Computed values

[PBE0-D3(BJ)//ωB97X-D3(BJ)] gas-phase EI fragmentation pathway RhOI + e⁻ → RhO + I⁺ + 2e⁻ (remark: not checked against measurements; includes a large, rough spin-orbit shift): thermodynamic energy threshold E_thr at 0 K = 12.70 eV
[r²SCAN] alpha-Al2O3 [R-3c], native O interstitial (O_i), spin magnetic moments of 1 and 0 μB in charge states -1 and -2, respectively (remark: one charge is never the lowest (negative U); such values missed their lab check): E_rel (q = -1, from the q = -2 geometry) = 2.36 eV, Huang-Rhys parameter for charge state -1, from the relaxed geometry of charge state -2 = 48, 1D effective phonon energy ħΩ, charge -1, -1/-2 CCD = 45 meV, E_rel (q = -2, from the q = -1 geometry) = 2.87 eV, Huang-Rhys parameter for charge state -2, from the relaxed geometry of charge state -1 = 53, 1D effective phonon energy ħΩ, charge -2, -1/-2 CCD = 50 meV
[optB88-vdW//rev-vdW-DF2] surface reaction MoOCl4_ad → MoOCl3_ad + Cl_ad on Si-terminated MoSi2(112) (tetragonal phase) in the presence of 19.4 coadsorbed Mo per nm², 1.24 nm² surface supercell (remark: the same calculation in rev-vdW-DF2 missed its lab check on clean surfaces' barriers; the saddle has no imaginary mode on a rigid slab; an earlier saddle may be higher; the clean surface's value is doubtful; the top lies below the separated reactants or products): transition-state destabilisation relative to the clean surface, both energies referenced to the gas (positive = less stable) = -4.97 eV
[r2SCAN+rVV10] gaseous butanethiol (BuSH), C atom (bonded to 2 H and 2 C; the lower in binding energy of 2 such), free molecule: shortest C–H bond = 1.09 Å, longest C-H bond distance = 1.10 Å, smallest bonded C–C distance = 1.52 Å, maximum bond distance r_max(C–C) = 1.53 Å
[LAK on r2SCAN geometries] InAs (space group F-43m) doped with Se to 1.1×10²¹ cm⁻³ (6.25% substitution of As), without spin-orbit coupling, r2SCAN+rVV10 cell size and shape kept as before doping, periodically spaced neutral dopants (remark: not checked against measurements): host-core-aligned shift of the valence band maximum (VBM) with doping = -0.121 eV, remaining spectral weight at the top of the valence band = 97 %, Se character of the VBM = 2.7 %, ΔE_C on doping (host-core aligned) = -0.146 eV, retained spectral weight at the conduction band minimum (CBM) = 99 %, proportion of the CBM wavefunction residing on Se = 2.5 %
[transition-state theory on r2SCAN+rVV10] bare Mo(110), reaction C5H7O2* + H2 → Hacac + H* at a full inhibitor layer of acetylacetone (enol) (bound by Hacac → C5H7O2* + ½ H2; 3.3 per nm²), 1.54 nm² cell, gas at 10 Pa (remark: this method missed its lab check on layers' densities and losses): log10 of the desorption rate constant of the gaseous product in s⁻¹ at 250 °C = 11.1, log10 of the reactive sticking coefficient at 250 °C = -9.3
[r2SCAN on HSE06 geometries] monoclinic HfO2 [P21/c], interstitial H next to interstitial H, charge +1, spin 1/2, about C1 symmetry, nucleus: Hf with 7 O at 2.06 to 2.25 Å, 3.2 Å from the atom with the most spin (remark: this charge is never the stable one): Voronoi atomic spin population ρ = 0.146 electrons
[rev-vdW-DF2//r2SCAN+rVV10] pristine (100) surface of TiN, Hf(NO3)4 adsorbed, 1.16 nm² surface unit cell (remark: not checked against measurements; a lower, reacted state exists; the adsorbed molecule has a nearly broken bond): energy of molecular adsorption, with negative values meaning bound = -4.58 eV
[r2SCAN + SOC + Boltzmann transport with a constant mean free path] Cu6BaAs2 [P4/mmm], crystal structure from r2SCAN (remark: the same calculation in r2SCAN missed its lab check): initial slope dρ_H/dB of the ordinary Hall resistivity for B ∥ a at 295 K (negative if electron-like) = 5.52 ×10⁻¹⁰ m³/C, ordinary part of the weak-field Hall coefficient at 295 K for H//c (R_H < 0 if electron-like) = -2.34 ×10⁻¹⁰ m³/C, ordinary Hall coefficient R_0 in the weak-field limit at 295 K, averaged over directions (negative for electron-like carriers) = 2.90 ×10⁻¹⁰ m³/C
[HSE] 3R-MoS2 [R3m], Nb on Mo's site (remark: this method missed its lab check): highest thermodynamically stable charge state = 0.00 e, minimum stable charge state = -1 e
[HSE06-D3(BJ)//r2SCAN+rVV10] β-Si3N4(0001) with 6.0 NH2 and 6.0 NH per nm², etch step (*N)2ZrF2 + H2O(g) → (*N)ZrF2(OH) + *NH (H2O breaking the Zr-N back bond; once the site has reacted with 1 HF; Zr in place of the reacting Si atom; the site also has a dative bond to *NH; the site also has a dative bond to *NH2), 1.50 nm² cell (remark: not checked against measurements; other bonds change too): reaction energy E_rxn of product formation at the best site located, referenced to infinitely separated reactants = -0.83 eV
[r²SCAN] Mo2N [I41/amd], Al migration by the vacancy mechanism, on Mo's site, paired with a vacancy of Mo, rich limits set by the pure elements or spontaneous vacancies, ignoring other compounds (remark: this method missed its lab check; the host's order may not be its lowest; the perfect host can distort, which makes this less sure; may not be converged with the cell's size; diffusion in real samples may be far faster): activation energy of diffusion with equilibrium vacancies, Mo-rich = 2.79 eV, activation energy of diffusion with equilibrium vacancies, N-rich = 2.77 eV
[HSE] (0001) Al0.25Ga0.75N capped with Al2O3, O atom (bonded to 3 Al at 1.84 to 1.90 Å; 3.0 Å from the defect's centre; 5.3 Å into the amorphous Al2O3 from the interface at the Ga face (0001) of Al0.25Ga0.75N) at an O vacancy (charge 0; 4.8 Å into the amorphous Al2O3 from the interface at the Ga face (0001) of Al0.25Ga0.75N) in a stack (remark: one small model of the interface; the glass has partly ordered; atoms move off their sites): ground-state O partial charge from intrinsic atomic orbitals = -0.87 e
[HISS] N dangling bond bonded to two Si, close to the interface of Si3N4 on (001) Si, at a depth of 3.1 Å in amorphous Si3N4 from interface 1 (remark: one site in one model; the glass itself may hold the carrier; the same calculation in HSE06 missed its lab check): thermodynamic transition level ε(0/-1) relative to the Si valence band maximum = 0.13 eV
[PBE0-D3(BJ)/SMD//B3LYP-D4] F⁻-induced Ge–Si bond scission in the SiGe model cluster GeHF2-SiH3 in water, explicit solvation by 3 further H2O, 1 mol dm⁻³ etchant, by an associative mechanism (remark: this method missed its lab check): complexation free energy at 25 °C (reactant complex minus separated reactants) = 38.4 kJ/mol, relative Gibbs energy of intermediate 1 (adduct, 25 °C, separated reactants = 0) = 10.9 kJ/mol, ΔG‡(TS2) with respect to the separated reactants for Ge–O bond formation at 25 °C = 65.7 kJ/mol, G_rel of intermediate 2 (adduct, 25 °C, reference: reactants at infinite separation) = 64.0 kJ/mol, free energy at 25 °C of the third activated complex (cleavage of the Ge-Si bond) with the separated reactants taken as zero = 148.8 kJ/mol, ΔG(INT3) vs. separated reactants (bond broken, new group on the center, 25 °C) = 129.9 kJ/mol
[transition-state theory on rev-vdW-DF2//r2SCAN+rVV10] clean (111) surface of copper, HfI4 adsorbed on a full inhibitor layer of 3-hexyne (bound by hexyne → C6H9* + ½ H2; 2.7 per nm²), cell footprint 1.48 nm², gas pressure set to 10 Pa (remark: not checked against measurements; the inhibitors move aside, over an unknown barrier; with estimated vibrations): log10 of the fractional coverage of physisorbed or chemisorbed intact molecules in equilibrium with the gas at 250 °C, not counting reactions = -4.8